First-principles data

GFN1-xTB (tight binding) gives nantokite (copper(I) chloride) (+3% [110] uniaxial strain) a calculated band gap E$_g$ of 1.73 eV. Experiment gives unstrained CuCl (F-43m) a band gap of 3.4 eV.
PET-OMat-S (machine-learned potential) gives Ti2Si3C3Sn2 [P3m1] a mean atomic volume of 15.6 A^3/atom.